Si dangling bond (backed by three O) with added F near the interface of nitrided SiO2 on Si(001), at a depth of 5.9 Å in amorphous SiO2 from interface 1
functional: HSE
remark: one site in one model; shallow levels aren't counted; a lower structure may be missing
most stable charge state over the full Si bandgap: 0.00 e